DFT results

When CH3 adsorbed on the Ir(111) surface with 1.9 preadsorbed Cp ligands per nm² (lateral cell area: 1.61 nm²) is calculated with r²SCAN+rVV10//rev-vdW-DF2 (remark: the same calculation in rev-vdW-DF2 missed its lab check on clean surfaces; the layer has a lower arrangement that the search missed), the adsorption energy (negative if bound) is -2.10 eV. When MoF6 on the Si-terminated (112) surface of tetragonal MoSi2 bearing 6.5 CH3 species per nm² (lateral cell area: 1.24 nm²) is calculated with RPBE//rev-vdW-DF2 (remark: the same calculation in rev-vdW-DF2 missed its lab check on clean surfaces; the surface itself rearranges; the layer rearranges into a higher form than its reference, and a lower one may exist; the layer has a lower arrangement that the search missed; may include a further rebuilding of the surface), the adsorption energy (negative if bound) is 0.18 eV. We ran rev-vdW-DF2//r²SCAN+rVV10 on hydroxylated wurtzite ZnO(0001) (5.6 bridging OH per nm²) with adsorbed Si2H6 (adsorbed without dissociation, 0.92/nm²) (remark: not checked against measurements; the slab has an unscreened polarization field; at best metastable, as a reacted form is lower in r2SCAN+rVV10; a bond of the surface opens) and found that its adsorption energy (negative if bound) is -0.72 eV. We ran RPBE//rev-vdW-DF2 on the CH3C(CH2)CH3 adsorbate on Ni(111) (remark: the same calculation in rev-vdW-DF2 missed its lab check) and found that its adsorption energy (negative if bound) is 0.18 eV and its formation energy (against CH4(g) and H2(g)) is 3.85 eV. When SF6 on a GaN(0001) slab with OH on three out of four top Ga atoms and H2O on the others (adsorbed without dissociation, 0.95/nm²) is calculated with HSE06-D3//r²SCAN+rVV10 (remark: not checked against measurements; the slab has an unscreened polarization field; the surface is metastable, as it has a lower form), the adsorption energy (negative if bound) is -0.19 eV. When RuCp2 adsorbed on β-Si3N4(10-10) with 4.5 NH2 and 4.5 NH per nm² (adsorbed without dissociation, 0.76/nm²) is calculated with ωB97M-V//r²SCAN+rVV10 (remark: not checked against measurements), the adsorption energy (negative if bound) is -1.00 eV. We ran HSE06-D3//r²SCAN+rVV10 on SiMe3(OMe) adsorbed on bare monoclinic HfO2(-111) (adsorbed without dissociation, 0.76/nm²) (remark: not checked against measurements) and found that its adsorption energy (negative if bound) is -1.46 eV. When CH3 adsorbed on the Si-terminated (111) face of NiSi2 after preadsorption of 5.2 CH2CHCH2 species per nm² (lateral cell area: 1.15 nm²) is calculated with rev-vdW-DF2 (remark: this method missed its lab check on clean surfaces; the surface itself rearranges; the layer has a lower arrangement that the search missed; the search may have missed a lower arrangement of the layer), the adsorption energy (negative if bound) is -2.22 eV and the change in adsorption energy from the clean surface (positive if weaker) is 0.49 eV.